Simulation summary

crystal, symmetry, system, method, longest center-to-vertex distance in the Ga coordination polyhedron [angstrom], mean transverse normal strain [%]
monoclinic In2Ga4P5As, Cm, uniaxial strain ε = -3.6% along [100], PBEsol, 2.413, 0.935